Within BEEF-vdW on rescaled rev-vdW-DF2 geometries, substitutional Al at the Si site 2.5 Å below the Ni/Si-terminated NiSi(111) surface (axes b < a < c) (remark: the same calculation in rev-vdW-DF2 missed its lab check on pure metals) is found to have a formation energy of substitutional Al on the Si site (referenced to the elemental solids) of -0.07 eV and a segregation energy E_seg with respect to the same type of site at a depth of 4.9 Å (negative if this site is favoured) of 0.06 eV.

the In_W defect 4.6 Å below the W(100) surface was studied in rev-vdW-DF2 (remark: this method missed its lab check on pure metals), where its substitution energy E_sub with InH₃ gas minus 3/2 H₂ as the In reservoir and solid W as the W reservoir equals 0.16 eV.

Within RPBE on rescaled rev-vdW-DF2 geometries, Br_Al in the surface plane of γ-TiAl(110) (Al termination) (indices of the four-atom cell) (remark: the same calculation in rev-vdW-DF2 missed its lab check on pure metals) is found to have an energy to replace one aluminum atom with bromine, referred to gaseous HBr less half a molecule of H₂ and to solid aluminum of 0.08 eV and a segregation energy E_seg with respect to the same type of site at a depth of 5.5 Å (negative if this site is favoured) of -3.03 eV.

Ni in place of one Si atom 2.1 Å below the Sc-terminated ScSi(010) surface (axes c < a < b) was studied in r²SCAN+rVV10 on rescaled rev-vdW-DF2 geometries (remark: the same calculation in rev-vdW-DF2 missed its lab check on pure metals), where its substitutional defect formation energy E_f (μ_Ni from ferromagnetic bulk Ni, μ_Si from bulk Si) equals 0.67 eV.

W in place of one Mo atom in the top plane of the Mo(110) surface was studied in BEEF-vdW on rescaled rev-vdW-DF2 geometries (remark: the same calculation in rev-vdW-DF2 missed its lab check on pure metals), where its formation energy of substitutional W on the Mo site (referenced to the elemental solids) equals 0.20 eV and its segregation energy E_seg with respect to the same type of site at a depth of 4.4 Å (negative if this site is favoured) equals 0.19 eV.

one Cl-for-Si substitution 2.5 Å deep in tetragonal MoSi₂(112) with Si termination was studied in BEEF-vdW on rescaled rev-vdW-DF2 geometries (remark: the same calculation in rev-vdW-DF2 missed its lab check on pure metals; metastable, as a structure with a displaced host atom lies lower), where its energy to replace one silicon atom with chlorine, referred to gaseous HCl less half a molecule of H₂ and to solid silicon equals 3.85 eV and its segregation energy E_seg with respect to the same type of site at a depth of 4.4 Å (negative if this site is favoured) equals -0.17 eV.

Sn-doped stepped Rh(211) (one substitutional dopant in the top plane) was studied in rev-vdW-DF2 (remark: this method missed its lab check on pure metals), where its Sn-for-Rh substitution energy vs. α-Sn(s) and Rh(s) equals -2.50 eV and its segregation energy E_seg with respect to the same type of site at a depth of 4.5 Å (negative if this site is favoured) equals -2.15 eV.

Within BEEF-vdW on rescaled rev-vdW-DF2 geometries, one zinc atom incorporated on the aluminum sublattice of Al₃Sc at 2.5 Å below the Al/Sc-terminated (111) face (remark: the same calculation in rev-vdW-DF2 missed its lab check on pure metals) is found to have a formation energy of substitutional Zn on the Al site (referenced to the elemental solids) of 0.26 eV and a segregation energy E_seg with respect to the same type of site at a depth of 4.9 Å (negative if this site is favoured) of 0.09 eV.

substitutional P at the Rh site 0.2 Å below the Al/Rh-terminated RhAl(110) surface (P relaxes off the site) was studied in BEEF-vdW on rescaled rev-vdW-DF2 geometries (remark: the same calculation in rev-vdW-DF2 missed its lab check on pure metals), where its substitution energy E_sub with PH₃ gas minus 3/2 H₂ as the P reservoir and solid Rh as the Rh reservoir equals 1.51 eV and its segregation energy E_seg with respect to the same type of site at a depth of 4.3 Å (negative if this site is favoured) equals -1.86 eV.

F substituting for one Si atom in the top layer of the Co/Si-terminated CoSi(100) surface (F relaxes off the site) was studied in BEEF-vdW on rescaled rev-vdW-DF2 geometries (remark: the same calculation in rev-vdW-DF2 missed its lab check on pure metals; the clean slab may be magnetic), where its energy to replace one silicon atom with fluorine, referred to gaseous HF less half a molecule of H₂ and to solid silicon equals 1.44 eV.

Si-terminated tetragonal WSi₂(112) with one W atom 3.1 Å below the surface replaced by Hf was studied in r²SCAN+rVV10 on rescaled rev-vdW-DF2 geometries (remark: the same calculation in rev-vdW-DF2 missed its lab check on pure metals), where its formation energy of substitutional Hf on the W site (referenced to the elemental solids) equals 0.14 eV and its segregation energy E_seg with respect to the same type of site at a depth of 5.1 Å (negative if this site is favoured) equals -0.36 eV.

one Sn-for-Si substitution 4.6 Å deep in NiSi₂(111) with Si termination was studied in r²SCAN+rVV10 on rescaled rev-vdW-DF2 geometries (remark: the same calculation in rev-vdW-DF2 missed its lab check on pure metals), where its Sn-for-Si substitution energy vs. α-Sn(s) and Si(s) equals 1.40 eV.

Within BEEF-vdW on rescaled rev-vdW-DF2 geometries, substitutional As at the Co site 0.2 Å below the Al/Co-terminated CoAl(110) surface (As relaxes off the site) (remark: the same calculation in rev-vdW-DF2 missed its lab check on pure metals) is found to have a substitutional formation energy E_f (μ_As from gaseous AsH₃ minus 3/2 H₂, μ_Co from ferromagnetic solid Co) of -0.78 eV and a segregation energy E_seg with respect to the same type of site at a depth of 4.1 Å (negative if this site is favoured) of -3.14 eV.

Within RPBE on rescaled rev-vdW-DF2 geometries, I in place of one Si atom 4.2 Å below the Si-terminated TaSi2(10-12) surface (remark: the same calculation in rev-vdW-DF2 missed its lab check on pure metals) is found to have an energy to replace one silicon atom with iodine, referred to gaseous HI less half a molecule of H₂ and to solid silicon of 4.33 eV.

Within RPBE on rescaled rev-vdW-DF2 geometries, one bromine atom incorporated substitutionally on the titanium sublattice 4.5 Å beneath the C49-TiSi₂(021) surface terminated by silicon (axes a < c < b, Br relaxes off the site) (remark: the same calculation in rev-vdW-DF2 missed its lab check on pure metals; the real surface would probably be partly covered by its own adatoms; metastable, as a structure with a displaced host atom lies over 1 eV lower) is found to have an energy to replace one titanium atom with bromine, referred to gaseous HBr less half a molecule of H₂ and to solid titanium of 6.99 eV.

Ir(111) with one top-layer Ir atom replaced by Cu was studied in BEEF-vdW on rescaled rev-vdW-DF2 geometries (remark: the same calculation in rev-vdW-DF2 missed its lab check on pure metals), where its formation energy of substitutional Cu on the Ir site (referenced to the elemental solids) equals 0.03 eV and its segregation energy E_seg with respect to the same type of site at a depth of 4.4 Å (negative if this site is favoured) equals -0.60 eV.